Computed values

[r²SCAN] sinoite (N2OSi2), complex formed by a N antisite on the O site and a C atom occupying a N lattice site, charge +2, atom: C with 1 N at 1.34 Å and 2 Si at 1.80 to 1.92 Å, part of the defect: C Bader charge q (ground state) = -0.57 e